DFT results

With DFT-r2SCAN, we obtain for sodium on the aluminum site (NaAl) in Al<sub>3</sub>Ni<sub>2</sub> (space group P-3m1) (energetically preferred site among the inequivalent ones) (remark: not checked against measurements) a solution energy (against bulk Na and bulk Al) of 3.14 eV. Calculations on an O atom (bonded to 2 Ga; 1.42 Å from the defect) at interstitial H (charge +1; as a hydroxyl; nearest metals Ga at 2.3 Å, Ga at 2.5 Å, In at 2.5 Å, Ga at 2.6 Å and Ga at 3.0 Å) in a-In-Ga-O (cation ratio In:Ga = 1:5) with DFT-r2SCAN (remark: such values missed their lab check; a learned potential made the glass) yield a quadrupole coupling C_Q of ¹⁷O of -4.93 MHz and a field-gradient asymmetry η of 0.51. With LAK on r2SCAN geometries, we obtain for an O atom (bonded to 2 In and 1 Zn; to 3 In and 1 Zn without the defect; 3.00 Å from the defect) at an O vacancy with one H 2.8 Å away (charge -1; as H on metal; the missing O was bonded to 3 In; the metals nearest to the vacant site are In at 1.9 Å, In at 2.0 Å, In at 2.5 Å, In at 3.1 Å and In at 3.2 Å) in amorphous oxide with a metal composition of In:Ga:Zn = 4:2:3 (remark: such values missed their lab check; a learned potential made the glass; metals trap two of the electrons, and in HSE06 such forms are almost never as stable as charge +1; the sign means little, as η is near 1) a quadrupole coupling C_Q of ¹⁷O of 2.91 MHz. Calculations on the reaction Si-O + HBr → Si-Br + H-O of one molecule with one Si-O bond in La<sub>2</sub>Si<sub>2</sub>O<sub>7</sub> (amorphous) (for one 1.66 Å Si–O bond chosen for its low-energy transition state, attacked Si coordinated by 4 O, leaving O by 2 Si, Si–O–Si angle 123°) with rev-vdW-DF2 on r2SCAN+rVV10 geometries (remark: the same calculation in r2SCAN+rVV10 missed its lab check on reaction energies; a learned potential made the glass; other bonds change too; the search is unsure in glasses with a metal) yield a reaction energy (from the free gas and the empty glass, negative if favourable) of 0.37 eV. With DFT-r2SCAN, we obtain for a titanium–nitrogen defect pair (TiIn–NO) in cubic In<sub>2</sub>O<sub>3</sub> (charge +3, C1 symmetry, atom: the defect's N, with 1 O, 1 Ti and 1 In as neighbours) a single-atom (Einstein) wavenumber (stiffest axis, with all other atoms held) of 796 cm-1, a single-atom (Einstein) wavenumber (middle axis, with all other atoms held) of 536 cm-1 and a single-atom (Einstein) wavenumber (softest axis, with all other atoms held) of 211 cm-1. Calculations on tungsten on the magnesium site (WMg) in ZnMgO<sub>2</sub> (space group Pmc2<sub>1</sub>) (chemically ordered alloy) with DFT-r2SCAN yield a distance from the W atom to its nearest neighbour, O (charge +3) of 1.86 Å, a displacement of the W atom from the lattice site (charge +3) of 0.16 Å, a distance from the W atom to its nearest neighbour, O (charge +2) of 1.94 Å, a displacement of the W atom from the lattice site (charge +2) of 0.33 Å, a distance from the W atom to its nearest neighbour, O (charge +1) of 1.94 Å and a displacement of the W atom from the lattice site (charge +1) of 0.34 Å. With DD-PBE0 on HSE06 geometries, we obtain for iridium on the titanium site (IrTi) in rutile TiO<sub>2</sub> (q = +3, S = 1, near-D2h (mmm) point group) (remark: the ground state is unsure) a net spin on all the Ir atoms of 0.99 electrons, a net spin on all the O atoms of 0.99 electrons and a net spin on all the Ti atoms of 0.03 electrons. Calculations on an O atom (neighbours Ga at 1.83 Å (which has 4 O), Ga at 1.88 Å (4 O), In at 2.12 Å (5 O)) in amorphous oxide with a metal composition of In:Ga:Zn = 2:3:1 (no defects, quench #7) with LAK ΔSCF on r2SCAN geometries (remark: not checked against measurements; a learned potential made the glass) yield a core-level O 1s binding-energy shift (relative to its element's mean in the defect-free film) of 0.33 eV.